* PbTi3N in Cmcm: DFT (r2SCAN) net magnetic moment 0.00 μB per atom
* IrScBa2O6 in Fm-3m: DFT (r2SCAN) net magnetic moment 0.20 μB per atom
* hexagonal chromium disilicide: DFT (r2SCAN) net magnetic moment 0.00 μB per atom
* CeTl2Se3 in P2_1/m: r²SCAN+rVV10 net magnetic moment 0.00 μB per atom
* AlSrSi in P-6m2: DFT-PBEsol net magnetic moment 0.00 μB per atom
* CoTmGe in Pnma: DFT (r2SCAN) (remark: 4f moments left out) net magnetic moment 0.00 μB per atom
* Hf5GaSn3 in P63/mcm: r²SCAN+rVV10 net magnetic moment 0.00 μB per atom
* FeHfSi in Pnma: DFT (r2SCAN) net magnetic moment 0.67 μB per atom
* Li2HgSiO4 in I-42m: DFT (r2SCAN) net magnetic moment 0.00 μB per atom
* Sc4Ga4O11 in P1: r²SCAN+rVV10 net magnetic moment 0.00 μB per atom
* strontium dioxide in I4/mmm: DFT (r2SCAN) net magnetic moment 0.00 μB per atom
* V6Mo5Al in Immm: DFT (r2SCAN) net magnetic moment 0.00 μB per atom
* mercury pyroantimonate in Fd-3m: r²SCAN+rVV10 net magnetic moment 0.00 μB per atom
* Zn2CdCaSe4 in I-42m: r²SCAN+rVV10 net magnetic moment 0.00 μB per atom
* SnRh2Sb in Pmc2_1: r²SCAN+rVV10 net magnetic moment 0.00 μB per atom
* NiFe8 in I4/mmm: DFT (r2SCAN) net magnetic moment 2.48 μB per atom
* Na2HfTe3 in C2/m: DFT (r2SCAN) net magnetic moment 0.00 μB per atom
* Cu2HgSiTe2Se2 in Fmm2: r²SCAN+rVV10 net magnetic moment 0.00 μB per atom
* potassium tetrachromate in Pc: r²SCAN+U net magnetic moment 0.00 μB per atom
* BaLi2GeSe4 in I-42m: DFT (r2SCAN) net magnetic moment 0.00 μB per atom
* Ag2Sr3O5 in I-4m2: hybrid DFT (HSE06) net magnetic moment 0.00 μB per atom
* Nb5Sr2O9 in P4/mmm: BEEF-vdW net magnetic moment 0.00 μB per atom
* FeBi2O6 in P321: r²SCAN+U (remark: the magnetic order is undecided) net magnetic moment 0.00 μB per atom
* AlPd5Sb in P4/mmm: DFT (r2SCAN) net magnetic moment 0.00 μB per atom